Crystal & Space group & Case & Method & Remark & Equilibrium E_a for Nb-vacancy-assisted diffusion from the ground-state site, Nb-rich [eV] & Equilibrium activation energy for diffusion by the N vacancy mechanism, relative to its most stable site (Nb-rich limit) [eV] & Equilibrium activation energy for diffusion by the Nb vacancy mechanism, relative to its most stable site (N-rich limit) [eV] & Equilibrium E_a for N-vacancy-assisted diffusion from the ground-state site, N-rich [eV] \\
\hline
NbN & P-6m2 & dissolved Be, rich limits set by the pure elements or spontaneous vacancies, ignoring other compounds & PBEsol on r2SCAN geometries & the same calculation in r2SCAN missed its lab check & 6.52 & 5.71 & 2.59 & 12.42 \\